When the gas-phase reaction ScCl2(hmds) → ScCl2 + hmds (hmds: bis(trimethylsilyl)amido) is calculated with a collision-limit estimate on r2SCAN-D4//PBE0-D3(BJ) (remark: not checked against measurements), the upper bound on log10(k∞/s⁻¹) at 200 °C is -31.6, the upper bound on log10(k∞/s⁻¹) at 300 °C is -22.4 and the upper bound on log10(k∞/s⁻¹) at 400 °C is -16.0. When the gas-phase reaction Hf(MeCp)(NH2)3 → Hf(MeCp)(NH2)2 + NH2 is calculated with a collision-limit estimate on ωB97M(2)//PBE0-D3(BJ) (remark: not checked against measurements), the upper bound on log10(k∞/s⁻¹) at 200 °C is -28.4, the upper bound on log10(k∞/s⁻¹) at 300 °C is -20.3 and the upper bound on log10(k∞/s⁻¹) at 400 °C is -14.6. We ran a collision-limit estimate on r2SCAN-D4//PBE0-D3(BJ) on the gas-phase reaction Ni(acnac)2 → Ni(acnac) + acnac (acnac: 4-methylamino-3-penten-2-onato) (remark: not checked against measurements; a ground state's spin is unsure) and found that its upper bound on log10(k∞/s⁻¹) at 200 °C is -19.9, its upper bound on log10(k∞/s⁻¹) at 300 °C is -12.8 and its upper bound on log10(k∞/s⁻¹) at 400 °C is -7.8. We ran a collision-limit estimate on PBE0-D3(BJ) on the gas-phase reaction TaEtCl4 → TaCl4 + Et (remark: not checked against measurements) and found that its upper bound on log10(k∞/s⁻¹) at 200 °C is -3.1, its upper bound on log10(k∞/s⁻¹) at 300 °C is 0.9 and its upper bound on log10(k∞/s⁻¹) at 400 °C is 3.7. When the gas-phase reaction Zr(nPr)(NMe2)3 → Zr(NMe2)3 + nPr is calculated with a collision-limit estimate on r2SCAN-D4//PBE0-D3(BJ) (remark: not checked against measurements), the upper bound on log10(k∞/s⁻¹) at 200 °C is -9.1, the upper bound on log10(k∞/s⁻¹) at 300 °C is -4.0 and the upper bound on log10(k∞/s⁻¹) at 400 °C is -0.5. When the gas-phase reaction Sn(NMe2)3 → Sn(NMe2)2 + NMe2 is calculated with a collision-limit estimate on CCSD(T)//PBE0-D3(BJ) (remark: not checked against measurements; at the collision or kT/h limit), the upper bound on log10(k∞/s⁻¹) at 400 °C is 13.1. We ran a collision-limit estimate on r2SCAN-D4//PBE0-D3(BJ) on the gas-phase reaction CdEt → Cd + Et (remark: not checked against measurements) and found that its upper bound on log10(k∞/s⁻¹) at 200 °C is 12.6. We ran a collision-limit estimate on ωB97M-V//PBE0-D3(BJ) on the gas-phase reaction Mo(PF3)5 → Mo(PF3)4 + PF3 (remark: not checked against measurements) and found that its upper bound on log10(k∞/s⁻¹) at 200 °C is 0.8, its upper bound on log10(k∞/s⁻¹) at 300 °C is 3.8 and its upper bound on log10(k∞/s⁻¹) at 400 °C is 6.0.